r²SCAN+rVV10 run on otherwise clean AlN(11-20), reaction NH3(g) + H* → NH2* + H2(g) (exchange with a surface group; the molecule's H atom bonds to the surface group's H atom, and the rest of the molecule stays on the surface) at a surface Al atom, 1.07 nm² cell finished: zero-point correction to Ea from the adsorbed state = -0.13 eV, change in the transition-state energy on including ZPE, versus separated reactants = 0.00 eV, zero-point energy correction to the adsorption energy before reaction = 0.13 eV, difference in zero-point energy between the separated products and the separated reactants (products minus reactants) = -0.14 eV
HSE06 (relaxed in HSE06) run on an interstitial H2 molecule in amorphous In-Zn oxide (In:Zn = 1:2), Fermi level at the conduction band minimum, against H2 gas (remark: a learned potential made the glass; not checked against measurements) finished: standard deviation in the energy of formation of non-dissociated H2 across sites adjoining voids (net charge 0) = 0.15 eV
binary-encounter-Bethe (BEB) theory on Hartree-Fock orbitals with an ωB97M-V threshold run on gaseous HOCl, name: hypochlorous acid finished: maximum total electron ionization cross section σ_max = 4.92 Å²
ωB97X-D3(BJ) run on gaseous Ru(CO)4(SMe2)⁻, doublet, in loosely held pieces, anion of: tetracarbonyl(dimethyl sulfide)ruthenium finished: stockholder (Hirshfeld) charge on Ru = 0.09 e, Hirshfeld spin density on Ru = 0.50
optB88-vdW//rev-vdW-DF2 run on decomposition of adsorbed Rh(CH2CHCH2)3 to adsorbed Rh(CH2CHCH2)2 and adsorbed CH2CHCH2 on Rh(111) with 12.7 preadsorbed H atoms per nm², lateral cell area: 1.57 nm² (remark: the same calculation in rev-vdW-DF2 missed its lab check on clean surfaces' barriers; the clean surface was searched harder than the layer; DFT didn't follow the whole path; the clean surface's value is doubtful) finished: ΔETS relative to the clean surface (gas-phase reference for both) = -0.09 eV
rev-vdW-DF2//r²SCAN+rVV10 run on bare Ru(0001) surface, reaction [C2H5O]* + MoO2Cl2 → Cl* + [C2H5O]MoO2Cl at a full inhibitor layer of ethanol (bound by EtOH → C2H5O* + ½ H2; 5.7 per nm²), slab cell with a surface area of 1.57 nm² (remark: not checked against measurements; a higher saddle may lie on the way; a lower path may exist; the top may be a constrained point on the way into the layer) finished: apparent barrier (transition state vs. separated reactants) = -0.02 eV
ωB97M-V/SMD//B3LYP-D4 with 12 explicit outer waters run on the aqueous equilibrium [MoO2F2(OH)(H2O)]⁻ ⇌ [MoO3F2(H2O)]²⁻ + H⁺ (remark: this method missed its lab check; the method's mean absolute error on like measurements is 1.6 log units) finished: acidity constant pK_a at 25 °C = 2.6, ΔG° of reaction at 25 °C = 15.1 kJ mol⁻¹
CCSD(T)//PBE0-D3(BJ) run on the gas-phase reaction BiH2(iPr) → BiH3 + propene (remark: not checked against measurements) finished: reaction enthalpy at 298 K = 89.9 kJ mol⁻¹
r²SCAN run on layered hexagonal (held flat) GaN with Sc on 33.3% of the cation sites, clamped to the wurtzite phase's (0001) plane at 0% biaxial strain, one quasi-random Ga32Sc16N48 cell (remark: not checked against measurements) finished: energy relative to the wz film = 324.5 meV per formula unit
rev-vdW-DF2//r²SCAN+rVV10 run on Si(001)-(2×1), bare except at the reaction site, reaction GeH2* → GeH* + H* (decomposition of an adsorbed fragment; the group's H moves to a surface Si atom that is two bonds from its site) bridging the two atoms of one dimer (Si and Si), lateral cell area of 2.36 nm² (remark: not checked against measurements; the path was followed in a higher electronic state) finished: energy of the products relative to the reactants = -0.33 eV
r²SCAN on HSE06 geometries run on h-BN [No. 194], defect pair of hydrogen at an interstitial site and a boron vacancy (H_{i}–V_{B}), at the measured lattice, charge -1, spin 1/2, about C2v symmetry, nucleus: B with 3 N at 1.39 to 1.47 Å, 1.39 Å from the atom with the most spin, mean of 2 alike finished: e²qQ/h for ¹¹B = 3.64 MHz, local spin population from Voronoi analysis = -0.006 electrons
PBEsol ΔSCF on r²SCAN+rVV10 geometries run on bare cubic TaN(100), distorted, surface Ta atom (bonded to 5 N, and to C of the adsorbate; 0.6 Å below the adsorbate-free surface's top heavy atom) beside intact adsorbed pyridine, coverage 0.65 per nm² (remark: its lab check passed, but had no case like this; the thin slab distorts; the surface is metastable, as it has a lower form; the slab is probably too thin, so it may be 0.4 eV off; its calibration, in a metal, may not carry over) finished: Ta 4f7/2 core-level binding energy (CLBE, Fermi-level reference, aligned to one measured peak) = 23.68 eV
harmonic transition-state theory on optB88-vdW//rev-vdW-DF2 run on the reaction CH3CH(CH3)NC(CH3)NC(CH2)CH2* → CH3C(CH3)NC(CH3)NC(CH2)CH2* + H* on Cu(111) (remark: the same calculation in rev-vdW-DF2 missed its lab check on barriers) finished: log10 kf(200 °C) in s⁻¹ = 1.4, log10 kf(300 °C) in s⁻¹ = 3.5, log10 kf(400 °C) in s⁻¹ = 4.9, log10 of the reverse rate constant in s⁻¹ at 300 °C, per site at unit coverages = 6.9
r²SCAN run on Ge dangling bond (backed by two Si and one Ge) with added F near the interface of SiO2 on relaxed Si0.25Ge0.75(001), within Si0.25Ge0.75, 0.9 Å from interface no. 1 (remark: one site in one model; shallow levels aren't counted; a lower structure may be missing) finished: stable charge state for EF from EV to EC in Si0.25Ge0.75 = 0.00 e
HSE06 on r²SCAN+rVV10 geometries run on layered hexagonal (held flat) Al0.67Sc0.33N with Ga on 16.7% of the cation sites, clamped to the wurtzite phase's (0001) plane at -3% biaxial strain, one quasi-random Al24Sc16Ga8N48 cell (remark: this method missed its lab check) finished: calculated band gap (counting any defect levels) = 3.14 eV
DD-RSH-CAM run on monoclinic HfO2, tungsten dopant on a hafnium site (WHf) finished: 0–0 transition energy for electron capture starting from charge state +2 = 3.45 eV, Franck–Condon shift for electron capture at charge +2 = 0.99 eV, mean energy of the phonons coupled to electron capture by a center of charge +2 = 88 meV, lower limit of the Huang-Rhys parameter for electron capture at q = +2 = 11.3, classical ΔEb for nonradiative electron capture at charge +2 = 1.54 eV, emission peak energy for radiative electron capture in charge state +2 = 2.46 eV
HSE06 run on oxygen vacancy in TiN(001)/monoclinic HfO2(010)/TiN(001) capacitor stack with 7.5 nm⁻² of additional oxygen, site in the monoclinic-phase HfO2 film with 3 Hf bonds, 10.0 Å from the electrode's outermost plane at interface 1, 9.4×10¹³ cm⁻² (remark: one site in one model; another charge is nearly as low) finished: charge state at the electrode Fermi level = 1 e, change in the electrode's Bader electron count caused by the defect = 0.37, shortest distance across the vacancy, Hf-Hf = 3.46 Å
r²SCAN on r²SCAN+rVV10 geometries run on La dopant on the Al sublattice at the (10-10)-plane 180° domain wall in wurtzite AlN, IDB*-type inversion domain wall (zigzag), defect in the 0 charge state, areal defect density 1/93 Å⁻² (remark: not checked against measurements) finished: magnitude of the defect energy difference between the two domains = 0.000 eV
HSE06 run on zinc-blende GaP [F-43m], Ge on Ga's site (remark: a lower state may be missing; a charge may not be stable; this method missed its lab check on levels) finished: 300 K emission peak width (FWHM) for capture of a VBM hole by the 0 charge state = 0.28 eV
optB88-vdW//rev-vdW-DF2 run on surface reaction MoOCl4_ads → MoCl4_ads + O_ads on Mo(321) with 10.8 × 10¹⁴ cm⁻² of preadsorbed H, lateral cell area: 1.11 nm² (remark: the same calculation in rev-vdW-DF2 missed its lab check on clean surfaces' barriers; it may split as it lands; the barrier may be too high, as the path starts above the reactants' lowest state; the layer rearranges into a higher form than its reference, and a lower one may exist; further bonds break past the saddle) finished: forward activation barrier from the adsorbed reactant = 0.37 eV
rev-vdW-DF2//r²SCAN+rVV10 run on a-SiO2 with an OH site density of 4.1 sites/nm², tetrakis(dimethylamido)hafnium adsorbed on a full inhibitor layer of butylphosphonic acid (bound by BuPO3H2 + OH* → PC4H10O3* + H2O; 3.4 per nm²), less one molecule per cell,, slab cell with a surface area of 1.45 nm² (remark: not checked against measurements; one patch of a glass that a learned potential made; the slab has a lower form) finished: E_ads of the molecule (negative = bound) = -1.25 eV
LDA run on wurtzite AlN with Be on 8.33% of the cation sites and Ti on 8.33% of the cation sites, stress-free, one quasi-random Al40Be4Ti4N48 cell (remark: the same calculation in r2SCAN+rVV10 missed its lab check) finished: kt² = 10.4 %
scalar-relativistic r²SCAN run on sulfur–thallium neutral-atom pair in isolation, lowest state identified, spin-unrestricted SCF finished: spin-squared expectation value ⟨S²⟩ at 1.3 Å = 0.76, spin-squared expectation value ⟨S²⟩ at 1.4 Å = 0.76, spin-squared expectation value ⟨S²⟩ at 1.5 Å = 0.76, spin-squared expectation value ⟨S²⟩ at 1.6 Å = 0.76, spin-squared expectation value ⟨S²⟩ at 1.8 Å = 0.76, spin-squared expectation value ⟨S²⟩ at 2 Å = 0.76
r²SCAN on r²SCAN+rVV10 geometries run on clean (001)-oriented C54 TiSi2 surface, C atom (bonded to 2 O and C, and to Si of the surface) of intact adsorbed EtCOOH, θ = 0.64 nm⁻² (remark: the thin slab distorts; the surface is metastable, as it has a lower form; a bond of the surface opens) finished: Bader charge on C in the ground state = 0.37 e, Bader charge on core-ionised C, counting the hole's positive charge = -0.28 e, Bader electrons gained by the adsorbate upon core-hole creation (overestimates the charge transfer) = 0.49
r²SCAN+rVV10 run on freestanding (11-20)-oriented film of wurtzite ZnO (P63mc, 10 cation layers thick), clean surface (remark: the same calculation in HSE06 missed its lab check; the k-mesh can miss a band edge) finished: ionisation energy from the bulk band edge (mean of both faces) = 6.25 eV
PBEsol run on a 5-atom Zn cluster on bare α-Al2O3(0001), lowest form found, unreacted with the surface (remark: the same calculation in r2SCAN+rVV10 missed its lab check; the flat form isn't level) finished: energy gain per atom on clustering of isolated adatoms (positive if clustering is favorable) = 0.56 eV, reaction energy for cluster(N) → cluster(N−1) + isolated adatom, all adsorbed = 0.98 eV, formation energy per atom relative to the bulk metal = 0.73 eV, cohesive energy per atom of the adsorbed cluster, including its bonding to the surface, vs. free atoms (positive = bound) = 0.85 eV, fragmentation energy into adsorbed clusters of 3 and 2 atoms = 1.39 eV
RPBE//rev-vdW-DF2 run on *SiF4 → *SiF3 + *F over Ir(211) finished: ETS relative to the gas-phase reactant = 1.10 eV
LC-ωPBE-D3(BJ)/SMD//B3LYP-D4 run on the aqueous cleavage of the Si-O bond of Si(CH3)3-OSi(OH)3 (a cluster model of a silylated oxide or low-k film) by H2O2 (keeping its O-O bond), 3 further explicit waters, etchant at 1 mol/L, associative path (remark: this method missed its lab check; the change with temperature is unreliable) finished: decadic logarithm of the Eyring–Polanyi rate per bond in s⁻¹ at 80 °C with etchant at 1 mol dm⁻³ = -9.7
r²SCAN-D4//ωB97X-D3(BJ) run on gaseous SiHF2Cl, name: chlorodifluorosilane (remark: this method's mean absolute error is over its lab check's limit; the ion is at best metastable) finished: electron affinity E(optimized neutral) − E(optimized anion) = 0.01 eV
optB88-vdW//r²SCAN+rVV10 run on bare W(110) surface, reaction HfCp(NMe2)3 → C11H22HfN3* + H* (by C-H scission; HfCp(NMe2)3 = (cyclopentadienyl)tris(dimethylamido)hafnium) at a full inhibitor layer of 1,2,4-triazole (bound by triazole → C2H3N3*; 2.7 per nm²), slab cell with a surface area of 1.48 nm² (remark: not checked against measurements) finished: apparent barrier (transition state vs. separated reactants) = -0.41 eV, activation barrier from the adsorbed state = 0.96 eV, transition-state energy difference between the inhibited and uninhibited surfaces (inhibited − uninhibited, each at its best site) = 2.11 eV
r²SCAN run on monoclinic (P21/c) HfO2 with Sc on 12.5% of the cation sites and F on 6.25% of the anion sites, stress-free, one quasi-random Hf28Sc4O60F4 cell (remark: not checked against measurements) finished: tr(ε∞)/3 = 4.41
r²SCAN-D4//ωB97X-D3(BJ) run on the gas-phase dissociative electron attachment e⁻ + SnH2F → SnHF + H⁻ (remark: not checked against measurements) finished: thermochemical onset at 0 K = 0.97 eV